First-principles data

RPA@r²SCAN run on CdHfN2 (P3m1) finished: heat of formation = -0.87 eV atom⁻¹
G0W0+BSE run on CaC2N2Se2 (C2/c) finished: EB of the lowest-lying direct exciton = 1.234 eV, energy of the first bright exciton = 4.539 eV, 589 nm refractive index with excitonic contributions included = 1.997